Simulation summary

## BaLaMnNbO6 in P1
r2SCAN+U results
largest spin moment within a sphere: 4.20 μB

## AgFe2Cl8 in C2/m
r2SCAN+U+rVV10 results
largest spin moment within a sphere: 3.83 μB